Calculated properties

According to r²SCAN+rVV10//rev-vdW-DF2, adsorbed layer of Al atoms on Mo(111) (slab area 1.2 × 10⁻¹⁴ cm² per cell) (remark: not checked against measurements; at best metastable in rev-vdW-DF2) has a mean formation energy per adsorbate (17.5 per nm², against Al(s)) of -0.80 eV.
At the RPBE//rev-vdW-DF2 level, a layer of adsorbed Al(CH₃) on aluminum-terminated RuAl (100) (slab area 1.07 × 10⁻¹⁴ cm² per cell) (remark: not checked against measurements) shows a mean formation energy per adsorbate (0.9 per nm², against Al(s), CH4(g) and H2(g)) of 1.39 eV, a mean formation energy per adsorbate (4.7 per nm², against Al(s), CH4(g) and H2(g)) of 0.54 eV, a mean formation energy per adsorbate (6.5 per nm², against Al(s), CH4(g) and H2(g)) of 0.58 eV, a mean formation energy per adsorbate (8.4 per nm², against Al(s), CH4(g) and H2(g)) of 0.79 eV and a mean formation energy per adsorbate (9.3 per nm², against Al(s), CH4(g) and H2(g)) of 0.93 eV.
According to optB88-vdW//rev-vdW-DF2, Al/Rh-terminated RhAl(110) with an adlayer of Rh atoms (slab area 1.01 × 10⁻¹⁴ cm² per cell) (remark: not checked against measurements) has a mean formation energy per adsorbate (1.0 per nm², against Rh(s)) of 0.93 eV and a mean formation energy per adsorbate (15.8 per nm², against Rh(s)) of 0.23 eV.
At the optB88-vdW//rev-vdW-DF2 level, an adlayer of atomic Si on Si-terminated ZrSi2(021) (axes c < a < b) (slab area 0.92 × 10⁻¹⁴ cm² per cell) (remark: not checked against measurements; lies above a mixture of thinner and denser layers in rev-vdW-DF2) shows a mean formation energy per adsorbate (4.4 per nm², against SiH4(g) and H2(g)) of -0.25 eV, a mean formation energy per adsorbate (7.6 per nm², against SiH4(g) and H2(g)) of -0.23 eV, a mean formation energy per adsorbate (8.7 per nm², against SiH4(g) and H2(g)) of -0.18 eV and a mean formation energy per adsorbate (13.1 per nm², against SiH4(g) and H2(g)) of -0.09 eV.
According to rev-vdW-DF2, an adlayer of atomic Si on Ru(10-15) (1.35 nm² cell) has a mean formation energy per adsorbate (0.7 per nm², against SiH4(g) and H2(g)) of -2.31 eV, a mean formation energy per adsorbate (3.0 per nm², against SiH4(g) and H2(g)) of -2.15 eV, a mean formation energy per adsorbate (5.9 per nm², against SiH4(g) and H2(g)) of -2.02 eV, a mean formation energy per adsorbate (7.4 per nm², against SiH4(g) and H2(g)) of -1.89 eV, a mean formation energy per adsorbate (8.9 per nm², against SiH4(g) and H2(g)) of -1.75 eV and a mean formation energy per adsorbate (11.8 per nm², against SiH4(g) and H2(g)) of -1.53 eV.
At the optB88-vdW//rev-vdW-DF2 level, an adlayer of CN on Rh(111) (1.01 nm² cell) shows a mean formation energy per adsorbate (1.0 per nm², against CH4(g), NH3(g) and H2(g)) of 2.19 eV, a mean formation energy per adsorbate (2.0 per nm², against CH4(g), NH3(g) and H2(g)) of 2.21 eV, a mean formation energy per adsorbate (4.0 per nm², against CH4(g), NH3(g) and H2(g)) of 2.25 eV, a mean formation energy per adsorbate (6.0 per nm², against CH4(g), NH3(g) and H2(g)) of 2.35 eV, a mean formation energy per adsorbate (7.0 per nm², against CH4(g), NH3(g) and H2(g)) of 2.42 eV and a mean formation energy per adsorbate (7.9 per nm², against CH4(g), NH3(g) and H2(g)) of 2.52 eV.
At the optB88-vdW//rev-vdW-DF2 level, O adlayer on δ-Ni₂Si (100) with Ni termination, indexed with b < a < c (slab area 1.05 × 10⁻¹⁴ cm² per cell) (remark: not checked against measurements; the surface itself rearranges; may be far too high, as forms that rebuild the surface were set aside) shows a mean formation energy per adsorbate (12.4 per nm², against O2(g)) of -2.55 eV and a mean formation energy per adsorbate (13.4 per nm², against O2(g)) of -2.48 eV.
At the RPBE//rev-vdW-DF2 level, an adlayer of NH on Si-terminated NbSi2(10-12) (1.53 nm² cell) (remark: not checked against measurements; the surface itself rearranges) shows a mean formation energy per adsorbate (16.3 per nm², against NH3(g) and H2(g)) of 0.16 eV and a mean formation energy per adsorbate (17.6 per nm², against NH3(g) and H2(g)) of 0.30 eV.
According to RPBE//rev-vdW-DF2, a layer of adsorbed CN on silicon-terminated Mo₅Si₃ (110) (slab area 1.01 × 10⁻¹⁴ cm² per cell) (remark: not checked against measurements; the surface itself rearranges; at best metastable in rev-vdW-DF2; lies above a mixture of thinner and denser layers in rev-vdW-DF2) has a mean formation energy per adsorbate (11.9 per nm², against CH4(g), NH3(g) and H2(g)) of 3.54 eV.
At the RPBE//rev-vdW-DF2 level, acetylacetonate adsorbed on Ni(111) (0.85 nm² cell, acac: acetylacetonate) (remark: not checked against measurements) shows a mean formation energy per adsorbate (1.2 per nm², against CH4(g), H2O(g) and H2(g)) of 6.91 eV, a mean formation energy per adsorbate (2.4 per nm², against CH4(g), H2O(g) and H2(g)) of 7.14 eV, a mean formation energy per adsorbate (3.5 per nm², against CH4(g), H2O(g) and H2(g)) of 7.53 eV and a mean formation energy per adsorbate (4.7 per nm², against CH4(g), H2O(g) and H2(g)) of 7.77 eV.
At the optB88-vdW//rev-vdW-DF2 level, an adlayer of OH on Si-terminated PtSi(011) (axes b < a < c) (1.58 nm² cell) (remark: not checked against measurements; the surface itself rearranges; lies above a mixture of thinner and denser layers in rev-vdW-DF2; may be far too high, as forms that rebuild the surface were set aside) shows a mean formation energy per adsorbate (10.8 per nm², against H2O(g) and H2(g)) of -1.02 eV and a mean formation energy per adsorbate (12.0 per nm², against H2O(g) and H2(g)) of -0.95 eV.
At the RPBE//rev-vdW-DF2 level, a layer of O adatoms on the Si-terminated (10-11) surface of hexagonal MoSi₂ (slab area 1.07 × 10⁻¹⁴ cm² per cell) (remark: not checked against measurements; the surface itself rearranges; at best metastable in rev-vdW-DF2) shows a mean formation energy per adsorbate (20.6 per nm², against O2(g)) of -2.99 eV.
According to optB88-vdW//rev-vdW-DF2, an adlayer of iPr-amd on Ni/Si-terminated NiSi(010) (axes b < a < c) (1.73 nm² cell, iPr-amd: N,N'-diisopropylacetamidinate) (remark: not checked against measurements; a forced packing, past saturation) has a mean formation energy per adsorbate (2.3 per nm², against CH4(g), NH3(g) and H2(g)) of 5.52 eV.
According to optB88-vdW//rev-vdW-DF2, an adlayer of SiCl on the Si termination of MnP-type RhSi(011) in the b < a < c setting (slab area 1.58 × 10⁻¹⁴ cm² per cell) (remark: not checked against measurements; at best metastable in rev-vdW-DF2) has a mean formation energy per adsorbate (11.4 per nm², against SiH4(g), HCl(g) and H2(g)) of -1.07 eV.
At the rev-vdW-DF2 level, atomic Br adlayer on Si-terminated Mo₃Si(110) (slab area 1.35 × 10⁻¹⁴ cm² per cell) (remark: not checked against measurements; the surface itself rearranges; lies above a mixture of thinner and denser layers in rev-vdW-DF2) shows a mean formation energy per adsorbate (9.6 per nm², against Br2(g)) of -1.32 eV.
At the optB88-vdW//rev-vdW-DF2 level, an adlayer of CH3O on Si-terminated NiSi2(111) (1.15 nm² cell) (remark: not checked against measurements) shows a mean formation energy per adsorbate (0.9 per nm², against CH4(g), H2O(g) and H2(g)) of -0.26 eV, a mean formation energy per adsorbate (2.6 per nm², against CH4(g), H2O(g) and H2(g)) of -0.25 eV, a mean formation energy per adsorbate (4.3 per nm², against CH4(g), H2O(g) and H2(g)) of -0.22 eV, a mean formation energy per adsorbate (6.1 per nm², against CH4(g), H2O(g) and H2(g)) of -0.17 eV, a mean formation energy per adsorbate (6.9 per nm², against CH4(g), H2O(g) and H2(g)) of -0.14 eV and a mean formation energy per adsorbate (7.8 per nm², against CH4(g), H2O(g) and H2(g)) of -0.11 eV.
At the r²SCAN+rVV10//rev-vdW-DF2 level, an overlayer of N(CH₃)₂ on the Mo/N-terminated (001) surface of β-Mo₂N (slab area 1.08 × 10⁻¹⁴ cm² per cell) (remark: not checked against measurements) shows a mean formation energy per adsorbate (0.9 per nm², against CH4(g), NH3(g) and H2(g)) of 0.91 eV, a mean formation energy per adsorbate (1.9 per nm², against CH4(g), NH3(g) and H2(g)) of 0.91 eV, a mean formation energy per adsorbate (2.8 per nm², against CH4(g), NH3(g) and H2(g)) of 0.94 eV, a mean formation energy per adsorbate (3.7 per nm², against CH4(g), NH3(g) and H2(g)) of 0.93 eV, a mean formation energy per adsorbate (4.6 per nm², against CH4(g), NH3(g) and H2(g)) of 1.04 eV and a mean formation energy per adsorbate (5.6 per nm², against CH4(g), NH3(g) and H2(g)) of 1.19 eV.
At the rev-vdW-DF2 level, the Si-terminated (021) surface of C49-TiSi₂ (indexed with a < c < b) with a layer of adsorbed I atoms (slab area 1.36 × 10⁻¹⁴ cm² per cell) (remark: not checked against measurements) shows a mean formation energy per adsorbate (0.7 per nm², against I2(g)) of -1.70 eV, a mean formation energy per adsorbate (1.5 per nm², against I2(g)) of -1.69 eV, a mean formation energy per adsorbate (2.2 per nm², against I2(g)) of -1.66 eV, a mean formation energy per adsorbate (2.9 per nm², against I2(g)) of -1.59 eV, a mean formation energy per adsorbate (3.7 per nm², against I2(g)) of -1.55 eV and a mean formation energy per adsorbate (5.9 per nm², against I2(g)) of -1.47 eV.
According to rev-vdW-DF2, a layer of adsorbed CH₃O on silicon-terminated CoSi₂ (111) (slab area 1.12 × 10⁻¹⁴ cm² per cell) (remark: not checked against measurements; the surface itself rearranges; at best metastable in rev-vdW-DF2; may be far too high, as forms that rebuild the surface were set aside) has a mean formation energy per adsorbate (13.5 per nm², against CH4(g), H2O(g) and H2(g)) of 1.16 eV.
At the rev-vdW-DF2 level, atomic Br adlayer on Al-terminated Al₃Ti(110) (slab area 1.4 × 10⁻¹⁴ cm² per cell) (remark: not checked against measurements; the surface itself rearranges; may be far too high, as forms that rebuild the surface were set aside) shows a mean formation energy per adsorbate (8.6 per nm², against Br2(g)) of -1.79 eV and a mean formation energy per adsorbate (10.0 per nm², against Br2(g)) of -1.64 eV.
At the optB88-vdW//rev-vdW-DF2 level, an adlayer of Me-amd on Al/Ni-terminated NiAl(110) (1.64 nm² cell, Me-amd: N,N'-dimethylacetamidinate) (remark: not checked against measurements) shows a mean formation energy per adsorbate (0.6 per nm², against CH4(g), NH3(g) and H2(g)) of 2.96 eV, a mean formation energy per adsorbate (1.2 per nm², against CH4(g), NH3(g) and H2(g)) of 2.95 eV, a mean formation energy per adsorbate (1.8 per nm², against CH4(g), NH3(g) and H2(g)) of 2.96 eV, a mean formation energy per adsorbate (2.4 per nm², against CH4(g), NH3(g) and H2(g)) of 2.95 eV, a mean formation energy per adsorbate (3.0 per nm², against CH4(g), NH3(g) and H2(g)) of 3.02 eV and a mean formation energy per adsorbate (3.7 per nm², against CH4(g), NH3(g) and H2(g)) of 3.15 eV.
According to rev-vdW-DF2, adsorbed layer of I atoms on W(110) (slab area 1.14 × 10⁻¹⁴ cm² per cell) has a mean formation energy per adsorbate (6.1 per nm², against I2(g)) of -2.30 eV, a mean formation energy per adsorbate (7.0 per nm², against I2(g)) of -2.20 eV and a mean formation energy per adsorbate (7.9 per nm², against I2(g)) of -1.97 eV.
According to optB88-vdW//rev-vdW-DF2, I-adsorbed γ-TiAl(110), Al-terminated (slab area 1.37 × 10⁻¹⁴ cm² per cell) (remark: not checked against measurements; may be far too high, as forms that rebuild the surface were set aside) has a mean formation energy per adsorbate (8.8 per nm², against I2(g)) of -1.22 eV.
At the optB88-vdW//rev-vdW-DF2 level, an adlayer of ScCp on Al/Sc-terminated Al3Sc(111) (2.03 nm² cell) (remark: not checked against measurements) shows a mean formation energy per adsorbate (0.5 per nm², against Sc(s), CH4(g) and H2(g)) of 3.51 eV, a mean formation energy per adsorbate (1.0 per nm², against Sc(s), CH4(g) and H2(g)) of 3.47 eV, a mean formation energy per adsorbate (1.5 per nm², against Sc(s), CH4(g) and H2(g)) of 3.47 eV, a mean formation energy per adsorbate (2.0 per nm², against Sc(s), CH4(g) and H2(g)) of 3.47 eV, a mean formation energy per adsorbate (2.5 per nm², against Sc(s), CH4(g) and H2(g)) of 3.47 eV and a mean formation energy per adsorbate (3.0 per nm², against Sc(s), CH4(g) and H2(g)) of 3.48 eV.
According to r²SCAN+rVV10//rev-vdW-DF2, an adlayer of MeCp on Hf/N-terminated HfN(100) (slab area 1.54 × 10⁻¹⁴ cm² per cell) (remark: not checked against measurements) has a mean formation energy per adsorbate (0.6 per nm², against CH4(g) and H2(g)) of 4.98 eV, a mean formation energy per adsorbate (1.3 per nm², against CH4(g) and H2(g)) of 5.03 eV, a mean formation energy per adsorbate (1.9 per nm², against CH4(g) and H2(g)) of 5.02 eV, a mean formation energy per adsorbate (2.6 per nm², against CH4(g) and H2(g)) of 5.05 eV and a mean formation energy per adsorbate (3.2 per nm², against CH4(g) and H2(g)) of 5.47 eV.
According to optB88-vdW//rev-vdW-DF2, CN adlayer on the Si-terminated WSi₂(112) surface (tetragonal phase) (slab area 1.24 × 10⁻¹⁴ cm² per cell) (remark: not checked against measurements) has a mean formation energy per adsorbate (0.8 per nm², against CH4(g), NH3(g) and H2(g)) of 2.11 eV and a mean formation energy per adsorbate (3.2 per nm², against CH4(g), NH3(g) and H2(g)) of 2.28 eV.
According to optB88-vdW//rev-vdW-DF2, CH on CoSi(100) with mixed Co/Si termination (slab area 1.17 × 10⁻¹⁴ cm² per cell) (remark: not checked against measurements) has a mean formation energy per adsorbate (0.9 per nm², against CH4(g) and H2(g)) of 1.26 eV, a mean formation energy per adsorbate (3.4 per nm², against CH4(g) and H2(g)) of 1.28 eV, a mean formation energy per adsorbate (5.1 per nm², against CH4(g) and H2(g)) of 1.33 eV, a mean formation energy per adsorbate (6.8 per nm², against CH4(g) and H2(g)) of 1.63 eV and a mean formation energy per adsorbate (10.2 per nm², against CH4(g) and H2(g)) of 1.91 eV.
According to RPBE//rev-vdW-DF2, CH₃O on CoAl(110) with mixed Al/Co termination (slab area 0.91 × 10⁻¹⁴ cm² per cell) (remark: not checked against measurements; the surface itself rearranges; at best metastable in rev-vdW-DF2) has a mean formation energy per adsorbate (13.2 per nm², against CH4(g), H2O(g) and H2(g)) of 2.00 eV.
According to RPBE//rev-vdW-DF2, SiF(ads) on RuSi(110) (CsCl structure type), mixed Ru–Si termination (slab area 0.97 × 10⁻¹⁴ cm² per cell) (remark: not checked against measurements; the surface itself rearranges; at best metastable in rev-vdW-DF2; a forced packing, past saturation) has a mean formation energy per adsorbate (15.4 per nm², against HF(g), SiH4(g) and H2(g)) of -0.32 eV.
At the RPBE//rev-vdW-DF2 level, CHC overlayer on Pt(111) (slab area 1.29 × 10⁻¹⁴ cm² per cell) (remark: the surface itself rearranges; at best metastable in rev-vdW-DF2; may be far too high, as forms that rebuild the surface were set aside) shows a mean formation energy per adsorbate (7.0 per nm², against CH4(g) and H2(g)) of 4.12 eV and a mean formation energy per adsorbate (7.8 per nm², against CH4(g) and H2(g)) of 4.43 eV.
At the rev-vdW-DF2 level, CHC adlayer/ε-TaN(10-11) (N-terminated) (slab area 1.12 × 10⁻¹⁴ cm² per cell) (remark: not checked against measurements; the surface itself rearranges; at best metastable in rev-vdW-DF2; lies above a mixture of thinner and denser layers in rev-vdW-DF2) shows a mean formation energy per adsorbate (8.0 per nm², against CH4(g) and H2(g)) of 3.27 eV.
At the optB88-vdW//rev-vdW-DF2 level, an adlayer of acac on Sc/Si-terminated ScSi(010) (axes c < a < b) (1.6 nm² cell, acac: acetylacetonate) (remark: not checked against measurements; the program warned about an electronic state; may be far too high, as forms that rebuild the surface were set aside) shows a mean formation energy per adsorbate (4.4 per nm², against CH4(g), H2O(g) and H2(g)) of 2.74 eV.